DFT results

1. MoSi2 (I4/mmm), Cd migration by the interstitial mechanism: r²SCAN Q_B(Cd, TS) from Bader charge analysis -0.76 e, μ(Cd) at the transition state 0 μB, saddle-point relaxation volume 29.8 Å³, d_min(Cd-Si) at the TS 2.29 Å, d_min(Cd-Mo) at the TS 2.59 Å